PBE0-D3(BJ)/SMD//B3LYP-D4 run on H3O⁺-assisted hydrolysis of Si(CH3)(OH)2–OSi(OH)3 (a cluster mimicking low-k organosilica) at the Si–O bond in water, 1 M etchant, 3 more waters treated explicitly, associative channel (remark: this method missed its lab check; probably too high, as the hydronium must stay beside the bond) finished: G(reactant complex) − G(separated reactants) at 25 °C = 18.0 kJ mol⁻¹, activation free energy ΔG‡ from the isolated reactants to TS1 at 25 °C (H transfer with formation of the Si-O bond) = 90.4 kJ mol⁻¹, free energy ΔG of the reaction intermediate referenced to infinitely separated reactants (adduct, 25 °C) = 91.2 kJ mol⁻¹, ΔG(TS2, Si–O cleavage + H transfer) vs. separated reactants at 25 °C = 100.1 kJ mol⁻¹, G(product complex) − G(separated reactants) at 25 °C = 40.8 kJ mol⁻¹